Relaxed structures from a DFT study of perovskite SrZrO3 with 2 Sc for Zr and 1 O vacancy in 8 formula units; lowest arrangement found, stress-free

They can include metastable forms, forms that only their symmetry keeps from distorting, and reference structures, such as a clean host or a free molecule. Many lattices were held, and may come from another functional. Learned potentials proposed many of the starting structures, and made any amorphous part.

A crystal, started in the perovskite structure (23 O, 2 Sc, 8 Sr and 6 Zr atoms), loosely relaxed in PBEsol with the lattice free:
39
Lattice="8.165 0.0032 0.0243 0.0032 8.1483 -0.0069 0.0242 -0.0069 8.1648" pbc="T T T"
O 2.35 5.795 0.004
Sr 4.188 4.042 0.121
Sr 0.174 4.107 0.1
O 6.393 4.076 1.671
O 8.164 6.474 1.697
O 8.162 1.681 1.797
O 2.437 8.13 1.853
Zr 2.059 2.032 2.046
Zr 6.102 2.036 2.032
Zr 2.02 6.094 2.041
Zr 6.14 6.103 2.032
O 4.081 2.416 2.307
O 1.603 4.067 2.255
O 4.08 5.821 2.37
O 5.848 8.141 2.372
Sr 3.916 8.071 3.933
Sr 8.041 0.016 3.959
O 1.936 1.704 4.12
O 6.306 2.317 4.107
O 6.496 5.812 4.066
O 1.69 6.391 4.074
Sr 0.097 4.056 4.23
Sr 4.253 4.111 4.157
O 4.1 6.375 5.717
O 2.361 4.038 5.792
O 6.37 0.023 5.902
Zr 2.084 6.086 6.114
Zr 6.117 6.104 6.115
Sc 1.907 2.054 6.173
Sc 6.299 2.086 6.17
O 5.674 4.045 6.288
O 0.02 2.371 6.448
O 8.183 5.831 6.449
O 2.011 0.011 6.477
Sr 8.055 -0.002 8.041
O 5.737 1.752 8.136
Sr 4.004 8.1 8.124
O 2.429 2.28 8.16
O 5.817 6.375 8.155

A crystal, started in the perovskite structure (Sc2Sr8Zr6O23), relaxed in PBEsol with the lattice free:
{"group": "Pm", "cell": {"a": 8.156, "b": 8.154, "c": 8.169, "beta": 90.37}, "sites": [["O", "1a", 0.2181, 0, 0.1917], ["O", "1a", 0.296, 0, 0.7795], ["O", "1a", 0.7135, 0, 0.6929], ["O", "1a", 0.8017, 0, 0.2654], ["O", "1b", 0.2013, 0.5, 0.7117], ["O", "1b", 0.2845, 0.5, 0.2918], ["O", "1b", 0.6959, 0.5, 0.2192], ["O", "2c", 0.002, 0.2972, 0.2177], ["O", "2c", 0.2228, 0.2031, 0.4946], ["O", "2c", 0.2776, 0.2963, 0.9958], ["O", "2c", 0.501, 0.2014, 0.2722], ["O", "2c", 0.5028, 0.304, 0.721], ["O", "2c", 0.7226, 0.2316, 0.9909], ["O", "2c", 0.7791, 0.2998, 0.4973], ["O", "2c", 0.9971, 0.2222, 0.7752], ["Sc", "2c", 0.7441, 0.23, 0.7383], ["Sr", "1a", 0.4761, 0, 0.5013], ["Sr", "1a", 0.4967, 0, 0.0137], ["Sr", "1a", 0.9835, 0, 0.9974], ["Sr", "1a", 0.9901, 0, 0.5117], ["Sr", "1b", 0.0127, 0.5, 0.4716], ["Sr", "1b", 0.0274, 0.5, 0.9885], ["Sr", "1b", 0.5056, 0.5, 0.981], ["Sr", "1b", 0.521, 0.5, 0.4871], ["Zr", "2c", 0.2512, 0.2522, 0.7446], ["Zr", "2c", 0.2518, 0.249, 0.2446], ["Zr", "2c", 0.7513, 0.2531, 0.2452]]}

A crystal, started in the perovskite structure (Sc2Sr8Zr6O23), relaxed in r2SCAN+rVV10 with the lattice free:
{"group": "Pm", "cell": {"a": 8.177, "b": 8.169, "c": 8.192, "beta": 90.25}, "sites": [["O", "1a", 0.2173, 0, 0.1928], ["O", "1a", 0.2936, 0, 0.7792], ["O", "1a", 0.7143, 0, 0.6982], ["O", "1a", 0.8001, 0, 0.2642], ["O", "1b", 0.2045, 0.5, 0.7104], ["O", "1b", 0.2846, 0.5, 0.2899], ["O", "1b", 0.6966, 0.5, 0.2214], ["O", "2c", 0.0018, 0.2963, 0.2182], ["O", "2c", 0.2233, 0.2041, 0.4944], ["O", "2c", 0.2772, 0.2946, 0.9955], ["O", "2c", 0.5009, 0.2021, 0.2714], ["O", "2c", 0.5029, 0.3023, 0.721], ["O", "2c", 0.7234, 0.2356, 0.9909], ["O", "2c", 0.7788, 0.2978, 0.4975], ["O", "2c", 0.9971, 0.2254, 0.7748], ["Sc", "2c", 0.7445, 0.2311, 0.7388], ["Sr", "1a", 0.4787, 0, 0.5017], ["Sr", "1a", 0.4975, 0, 0.0114], ["Sr", "1a", 0.9849, 0, 0.9961], ["Sr", "1a", 0.9902, 0, 0.5101], ["Sr", "1b", 0.0126, 0.5, 0.4729], ["Sr", "1b", 0.0238, 0.5, 0.9879], ["Sr", "1b", 0.5054, 0.5, 0.9829], ["Sr", "1b", 0.5187, 0.5, 0.4875], ["Zr", "2c", 0.2514, 0.2524, 0.7444], ["Zr", "2c", 0.2516, 0.2488, 0.2442], ["Zr", "2c", 0.7512, 0.2533, 0.2454]]}

A crystal, started in the perovskite structure (Sc2Sr8Zr6O23), relaxed in LDA with the lattice free:
{"group": "Pm", "cell": {"a": 8.084, "b": 8.078, "c": 8.1, "beta": 90.39}, "sites": [["O", "1a", 0.218, 0, 0.1883], ["O", "1a", 0.2976, 0, 0.7803], ["O", "1a", 0.7134, 0, 0.6925], ["O", "1a", 0.804, 0, 0.2656], ["O", "1b", 0.1999, 0.5, 0.7105], ["O", "1b", 0.2852, 0.5, 0.2941], ["O", "1b", 0.6936, 0.5, 0.2195], ["O", "2c", 0.002, 0.2989, 0.216], ["O", "2c", 0.221, 0.2013, 0.4946], ["O", "2c", 0.2789, 0.2983, 0.9956], ["O", "2c", 0.5012, 0.1996, 0.2737], ["O", "2c", 0.5031, 0.3049, 0.7199], ["O", "2c", 0.721, 0.2312, 0.9908], ["O", "2c", 0.7806, 0.3004, 0.4978], ["O", "2c", 0.9967, 0.2216, 0.777], ["Sc", "2c", 0.7441, 0.2305, 0.7385], ["Sr", "1a", 0.4752, 0, 0.5028], ["Sr", "1a", 0.4967, 0, 0.0145], ["Sr", "1a", 0.9818, 0, 0.9977], ["Sr", "1a", 0.9884, 0, 0.5138], ["Sr", "1b", 0.0135, 0.5, 0.4705], ["Sr", "1b", 0.0276, 0.5, 0.9865], ["Sr", "1b", 0.5072, 0.5, 0.9794], ["Sr", "1b", 0.5222, 0.5, 0.4866], ["Zr", "2c", 0.2513, 0.2521, 0.7446], ["Zr", "2c", 0.2518, 0.2489, 0.2444], ["Zr", "2c", 0.7515, 0.253, 0.2455]]}
